Computed values

Compound  Space group  Case  Theory  Result  expt.
F4 O2 Rb2 Te1  I4/m  -0.8% uniaxial strain along [001]  hybrid DFT (HSE06)  calculated E_g^dir 5.334 eV  -
InGaSSe  R3m  -3% biaxial strain in the (0001) plane  vdW-DF-cx  calculated E_g^dir 1.016 eV  -
Br2 Cl4 Cs2 Si1  I4/mmm  -  RS-DDH  calculated E_g^dir 5.689 eV  -
Cs3 Sb1 Te3  R3m  -  hybrid DFT (HSE06)  calculated E_g^dir 2.025 eV  -
Hg1 Mg2 Te4 Zn1  P-4m2  -  DD-RSH-CAM  calculated E_g^dir 2.132 eV  -
BeO  P42/mnm  -  TASK  calculated E_g^dir 9.632 eV  BeO (P63mc): band gap 10.6 eV
Cd1 Hg1 Te2  Pmn2_1  -  hybrid DFT (HSE06)  calculated E_g^dir 0.671 eV  -
Ga2 Hf1 Mg1 O6  R3  -1.2% uniaxial strain along [11-20]  AM05  calculated E_g^dir 3.669 eV  -
Mg5 Se1 Te4  I-4m2  on the lattice of Mg5STe4  DFT (r2SCAN)  calculated E_g^dir 2.956 eV  -
SrMg2S3  P-3m1  on the lattice of CaMg2S3  hybrid DFT (HSE06)  calculated E_g^dir 4.053 eV  -
Hf1 Pt1 Se6 Zr1  P3m1  -  hybrid DFT (HSE06)  calculated E_g^dir 1.423 eV  -
YAgSe2  P2/m  -  DFT-PBEsol  calculated E_g^dir 1.478 eV  -
Al1 As2 In3 Sb2  Cmm2  -1% uniaxial strain along [010]  hybrid DFT (HSE06)  calculated E_g^dir 0.579 eV; total energy per atom referenced to zero strain 0.744 meV atom⁻¹; uniaxial normal stress (compression negative) -0.792 GPa  -
Ag2 Br2 Hg1 I2  P1  -  GFN1-xTB (tight binding)  calculated E_g^dir 3.129 eV  -
Ga2 In1 N4 Sc1  P3m1  at 3 GPa  CAM-B3LYP  calculated E_g^dir 5.278 eV  -
Ca1 F4 Tl2  I4/mmm  -  DFT-PBEsol  calculated E_g^dir 3.826 eV  -